Computed values

Li2HgPb (No. 225)
functional: r2SCAN+rVV10, from the elastic constants
longitudinal elastic wave velocity of the polycrystalline aggregate: 2.62 km s⁻¹
shear-wave speed in the polycrystal: 1.35 km s⁻¹
Debye temperature θ_D calculated from elastic constants: 160 K

CsBrF (No. 139)
functional: r2SCAN, from the elastic constants
longitudinal elastic wave velocity of the polycrystalline aggregate: 2.72 km s⁻¹
shear-wave speed in the polycrystal: 1.38 km s⁻¹
Debye temperature θ_D calculated from elastic constants: 142 K

MgGa2Br8 (No. 12)
functional: r2SCAN+rVV10, from the elastic constants
longitudinal elastic wave velocity of the polycrystalline aggregate: 2.17 km s⁻¹
shear-wave speed in the polycrystal: 1.20 km s⁻¹
Debye temperature θ_D calculated from elastic constants: 120 K

alpha-gallium germanium telluride
functional: r2SCAN+rVV10, from the elastic constants
longitudinal elastic wave velocity of the polycrystalline aggregate: 3.35 km s⁻¹
shear-wave speed in the polycrystal: 1.98 km s⁻¹
Debye temperature θ_D calculated from elastic constants: 202 K

SrP5 (No. 11)
functional: r2SCAN, from the elastic constants
longitudinal elastic wave velocity of the polycrystalline aggregate: 4.79 km s⁻¹
shear-wave speed in the polycrystal: 2.77 km s⁻¹
Debye temperature θ_D calculated from elastic constants: 308 K

BePdF4 (No. 82)
functional: r2SCAN, from the elastic constants
longitudinal elastic wave velocity of the polycrystalline aggregate: 3.92 km s⁻¹
shear-wave speed in the polycrystal: 2.37 km s⁻¹
Debye temperature θ_D calculated from elastic constants: 313 K

CsIn(CO3)2 (R-3c)
functional: r2SCAN, from the elastic constants
longitudinal elastic wave velocity of the polycrystalline aggregate: 4.40 km s⁻¹
shear-wave speed in the polycrystal: 2.24 km s⁻¹
Debye temperature θ_D calculated from elastic constants: 293 K

ScAlCO (No. 156)
functional: r2SCAN, from the elastic constants
longitudinal elastic wave velocity of the polycrystalline aggregate: 9.97 km s⁻¹
shear-wave speed in the polycrystal: 5.98 km s⁻¹
Debye temperature θ_D calculated from elastic constants: 867 K

pyrochlore sodium antimonate
functional: r2SCAN, from the elastic constants
longitudinal elastic wave velocity of the polycrystalline aggregate: 7.09 km s⁻¹
shear-wave speed in the polycrystal: 4.18 km s⁻¹
Debye temperature θ_D calculated from elastic constants: 578 K

CaZnNF (No. 166)
functional: r2SCAN, from the elastic constants
longitudinal elastic wave velocity of the polycrystalline aggregate: 6.39 km s⁻¹
shear-wave speed in the polycrystal: 3.63 km s⁻¹
Debye temperature θ_D calculated from elastic constants: 510 K

P5S (Imm2)
functional: r2SCAN, from the elastic constants
longitudinal elastic wave velocity of the polycrystalline aggregate: 4.62 km s⁻¹
shear-wave speed in the polycrystal: 2.86 km s⁻¹
Debye temperature θ_D calculated from elastic constants: 300 K

LiSi2P5 (No. 12)
functional: r2SCAN+rVV10, from the elastic constants
longitudinal elastic wave velocity of the polycrystalline aggregate: 5.01 km s⁻¹
shear-wave speed in the polycrystal: 3.08 km s⁻¹
Debye temperature θ_D calculated from elastic constants: 314 K

PtGeS (No. 29)
functional: r2SCAN, from the elastic constants
longitudinal elastic wave velocity of the polycrystalline aggregate: 5.20 km s⁻¹
shear-wave speed in the polycrystal: 2.98 km s⁻¹
Debye temperature θ_D calculated from elastic constants: 381 K

B2 TiBe
functional: r2SCAN, from the elastic constants
longitudinal elastic wave velocity of the polycrystalline aggregate: 8.00 km s⁻¹
shear-wave speed in the polycrystal: 4.69 km s⁻¹
Debye temperature θ_D calculated from elastic constants: 654 K

Cs3SbTe3 (No. 160)
functional: r2SCAN+rVV10, from the elastic constants
longitudinal elastic wave velocity of the polycrystalline aggregate: 2.23 km s⁻¹
shear-wave speed in the polycrystal: 1.26 km s⁻¹
Debye temperature θ_D calculated from elastic constants: 116 K

HfZrN2Se (No. 187)
functional: r2SCAN, from the elastic constants
longitudinal elastic wave velocity of the polycrystalline aggregate: 5.69 km s⁻¹
shear-wave speed in the polycrystal: 3.05 km s⁻¹
Debye temperature θ_D calculated from elastic constants: 410 K

LuScNi2B8 (No. 38)
functional: PBEsol, from the elastic constants
longitudinal elastic wave velocity of the polycrystalline aggregate: 8.05 km s⁻¹
shear-wave speed in the polycrystal: 4.87 km s⁻¹
Debye temperature θ_D calculated from elastic constants: 771 K

ScRh3B2 (P-62m)
functional: r2SCAN, from the elastic constants
longitudinal elastic wave velocity of the polycrystalline aggregate: 6.69 km s⁻¹
shear-wave speed in the polycrystal: 3.54 km s⁻¹
Debye temperature θ_D calculated from elastic constants: 506 K